{"formula": "gas-phase reaction between W(CH₃)₆ and SiCl₂ yielding the insertion product W(SiCl₂CH₃)(CH₃)₅", "xc": "transition-state theory with Eckart tunneling on ωB97M-V//ωB97X-D3(BJ) (ωB97X-V for some structures)", "remark": "this method missed its lab check on rates; overstated, as the saddle lies below the reactants; may be far slower at low pressure", "log10 of the ratio of reaction rate to collision rate at 100 °C in the high-pressure limit": -5.1, "log10 of the ratio of reaction rate to collision rate at 200 °C in the high-pressure limit": -5.3, "log10 of the ratio of reaction rate to collision rate at 300 °C in the high-pressure limit": -5.4, "log10 of the ratio of reaction rate to collision rate at 400 °C in the high-pressure limit": -5.5}
{"formula": "hydroxylated (1̄11) face of monoclinic-phase HfO₂ bearing 2.3 terminal and 2.3 bridging OH groups per square nanometer", "case": "Si atom (bonded to 2 H and N, and to 2 O of the surface) of intact adsorbed SiH3(NEt2), surface coverage 0.76 nm⁻²", "xc": "r²SCAN+rVV10", "shortest Si-H bond distance [Å]": 1.51, "maximum Si–H bond length [Å]": 1.59, "length of the Si–N bond [Å]": 1.86, "shortest adsorbate–surface Si–O distance [Å]": 1.80, "maximum Si–O bond distance to the substrate [Å]": 1.82, "vertical distance above the highest heavy atom of the adsorbate-free surface [Å]": 0.4}
{"formula": "water-induced Si-O bond cleavage of the Si(C₆H₅)(OH)₂-OSiH₃ cluster (low-k film or silane monolayer model) in aqueous solution", "case": "associative pathway in pure water, 3 extra explicit H2O", "xc": "PBE0-D3(BJ)/SMD//B3LYP-D4", "remark": "this method missed its lab check", "free energy of the pre-reaction complex with respect to the isolated reactants at 25 °C [kJ/mol]": 1.9, "free energy of the Si–O bond-forming transition state TS1 relative to the isolated reactants at 25 °C [kJ/mol]": 53.8, "G(first intermediate, adduct) − G(separated reactants) at 25 °C [kJ/mol]": 51.0, "relative free energy of the second transition structure (H transfer) at 25 °C, with the sum of the isolated reactants set to zero [kJ/mol]": 82.0, "ΔG(separated reactants → adduct Int2) at 25 °C [kJ/mol]": 83.2, "free energy of the product complex with respect to the isolated reactants at 25 °C [kJ/mol]": 19.9}
{"formula": "the reaction CH3CHCH* → CH2CHCH* + H* on Ni/Si-terminated NiSi(010) (axes b < a < c)", "xc": "RPBE//rev-vdW-DF2", "activation barrier relative to the adsorbed reactant [eV]": 1.02}
{"formula": "CH₃C(CH₃)CH₃(ads) → CH₃C(CH₂)CH₃(ads) + H(ads) on WSi₂(112) (tetragonal, Si termination, N precoverage 7.2 nm⁻²)", "case": "A = 1.24 nm²", "xc": "harmonic transition-state theory on optB88-vdW//rev-vdW-DF2", "remark": "the same calculation in rev-vdW-DF2 missed its lab check on clean surfaces' barriers; the surface itself rearranges", "log10 of the forward rate constant in s⁻¹ at 200 °C": -3.3, "log10 of the forward rate constant in s⁻¹ at 300 °C": -0.5, "log10 of the forward rate constant in s⁻¹ at 400 °C": 1.6, "log10 of the site-normalized backward rate constant in s⁻¹ at unit coverages, 300 °C": 1.7}
{"formula": "Si-C bond rupture in the SiF₃-C₆H₅ model cluster by acid hydrolysis with H₃O⁺(aq), representing a pristine or plasma-processed low-k film", "case": "3 additional explicit water molecules, 1 M etchant, associative mechanism", "xc": "PBE0-D3(BJ)/SMD//B3LYP-D4", "remark": "this method missed its lab check; probably too high, as the hydronium must stay beside the bond", "maximum Gibbs energy rise from the reactants or any minimum to a later transition state at 25 °C [kJ/mol]": 141.1, "common logarithm of the transition-state theory (TST) rate per bond per second in 1 molar etchant at 25 °C": -11.9}
{"formula": "reactant adduct in the vapor-phase protolysis step RhCl(CO)₂ + CH₃CH₂OH → Rh(CH₃CH₂O)(CO)₂ + HCl", "case": "singlet spin state", "xc": "ωB97X-D3(BJ)", "rhodium–chlorine distance for the bond that the reaction cleaves [Å]": 2.32, "Mayer bond order of the Rh–Cl bond broken in the reaction": 0.71, "hydrogen–oxygen distance for the bond that the reaction cleaves [Å]": 0.98, "Mayer bond order of the H–O bond broken in the reaction": 0.90, "Rh–O distance (bond formed in the reaction) [Å]": 2.14, "MBO(Rh–O) for the bond formed during the reaction": 0.32}
{"formula": "ruthenium monosilicide (RuSi)", "sg": "Pm3̄m, #221", "case": "under [110] uniaxial compressive stress", "xc": "r2SCAN meta-GGA", "remark": "run without spin, though a magnetic state lies lower at the highest stress", "true compressive stress at 0.8% compression [GPa]": 1.98, "true compressive stress at 2% compression [GPa]": 5.57, "true compressive stress at 4% compression [GPa]": 12.9, "true compressive stress at 6% compression [GPa]": 21.0, "true compressive stress at 8% compression [GPa]": 29.9}
{"formula": "a-In–Ga–Zn–O with cation ratio In:Ga:Zn = 1:1:2", "case": "O atom (bonded to 2 In and 2 Zn; to 2 In and 1 Zn without the defect; 3.90 Å from the defect) at interstitial H (charge +1; as a hydroxyl; nearest metals Zn at 2.4 Å, Zn at 2.6 Å, Zn at 2.8 Å, Ga at 2.9 Å and In at 3.0 Å)", "xc": "r2SCAN meta-GGA", "remark": "not checked against measurements; a learned potential made the glass; includes a lasting rearrangement of the glass; without the cell's charged background, about 0.2 eV higher per unit of positive charge; with the core hole its sign may differ", "initial-state contribution to the O 1s binding energy shift from the average over O atoms in the defect-free film [eV]": 0.26, "ΔEB(O 1s, initial state) with respect to the same site in the defect-free cell [eV]": 0.86}
{"formula": "normal Si-N bond near the interface of a nitrided SiO₂ layer on the polar faces of 4H-SiC", "case": "1.6 Å into the amorphous SiO2 from interface 1, the Si face, (0001), of 4H-SiC against nitrided SiO2, total charge 0, reaction: Si-N + H2O → Si-OH + H-N", "xc": "r²SCAN+rVV10 + transition-state theory with a kT/h prefactor", "remark": "one path at one site in one model; may include a change elsewhere in the stack; not checked against measurements", "log10 kf (kf in s⁻¹, ZPE-corrected) at 125 °C": -2.2, "log10 kf (kf in s⁻¹, ZPE-corrected) at 400 °C": 4.2, "base-10 logarithm of the reverse rate constant (s⁻¹) including zero-point energy at 125 °C": 2.5, "base-10 logarithm of the reverse rate constant (s⁻¹) including zero-point energy at 400 °C": 7.0}
{"formula": "alpha-aluminium oxide", "sg": "R3̄c, #167", "case": "Ir-for-Al substitution (Ir_Al), charge +1, spin 1/2, about C3 symmetry, nucleus: O with 3 Al at 1.85 to 2.01 Å and 1 Ir at 1.97 Å, 1.97 Å from the atom with the most spin, mean of 3 alike", "xc": "r²SCAN on HSE06 geometries", "quadrupolar coupling constant χ of oxygen-17 [MHz]": -4.77, "site spin magnetisation (Voronoi-cell integration) [electrons]": 0.059}
{"formula": "a-InGaZnO₄ with 6.9 surface OH sites per nm²", "case": "band of the antisymmetric C-H stretch of CH3 bonded to C (4 modes per cell) at the reacting site before the step O-AlMe(OiPr)* + H2O → O-Al(OH)(OiPr)* + CH4 (earlier: AlMe2(OiPr) monomer binds at O-H and loses Me as CH4), simulation cell of 1.2 nm²", "xc": "r²SCAN+rVV10", "remark": "such values missed their lab check in r2SCAN+rVV10; one small patch, and a learned potential made the glass", "harmonic vibrational frequency of the band's lowest mode [cm^-1]": 3077, "ω_harm (highest mode of the band) [cm^-1]": 3107}
{"formula": "(101)-oriented α-cristobalite SiO₂ with a single-silanol surface concentration of 4.9 × 10¹⁴ cm⁻²", "case": "Sb atom (in C10H28GeO2SbSi2; bonded to 2 Si and Ge) of the adsorbed product of the step O-Ge(OEt)3* + Sb(SiMe3)3 → O-Ge(OEt)2(Sb(SiMe3)2)* + SiMe3(OEt) (earlier: Ge(OEt)4 binds at O-H and loses OEt as EtOH), surface coverage 0.61 nm⁻²", "xc": "r²SCAN on r²SCAN+rVV10 geometries", "remark": "the product may have lower forms", "Bader charge on Sb in the ground state [e]": -0.27}
{"formula": "a-In–Ga–Zn–O with cation ratio In:Ga:Zn = 1:3:2", "case": "hydroxyl's O at interstitial H (charge +1)", "xc": "r²SCAN with half a core hole", "remark": "such values missed their lab check; a learned potential made the glass; some sites include a lasting rearrangement of the glass", "onset energy E_onset of the O K absorption edge at 0.25 Mb (average of 35 site values, 1 eV broadening, calibrated against the measured ZnO peak) [eV]": 533.82, "min E_onset of the O K edge (35 sites, σ_abs = 0.25 Mb, broadening 1 eV, aligned to exp. ZnO peak) [eV]": 532.66, "max E_onset of the O K edge (35 sites, σ_abs = 0.25 Mb, broadening 1 eV, aligned to exp. ZnO peak) [eV]": 534.72, "standard deviation (1σ) of the O K-edge absorption onset over 35 sites [eV]": 0.49, "mean O K-edge absorption onset over the 3 sites bonded to 2 Ga (cross-section threshold 0.25 Mb, 1 eV broadening, calibrated to the measured ZnO peak) [eV]": 534.28, "O K-edge absorption onset averaged over the 5 sites bonded to 1 Ga and 1 Zn (0.25 Mb threshold, 1 eV broadening, calibrated to the measured ZnO peak) [eV]": 534.25}
{"formula": "a-InGaO (In:Ga = 1:5)", "case": "O atom (bonded to 3 Ga at 1.86 to 2.08 Å), defect-free, melt-quenched sample 5", "xc": "LAK on r²SCAN geometries", "remark": "such values missed their lab check; a learned potential made the glass", "¹⁷O C_Q [MHz]": 3.80}
{"formula": "supported Bi_3 cluster on a single layer of MoTe₂", "case": "lowest-energy isomer identified, without surface reaction", "xc": "rev-vdW-DF2", "remark": "the same calculation in r2SCAN+rVV10 missed its lab check", "per-atom dissociation energy of the supported cluster into isolated adatoms [eV]": 1.55, "E_detach (one atom to an isolated adatom) [eV]": 2.18, "E_bind per atom, free-atom reference (positive = stable) [eV]": 2.01}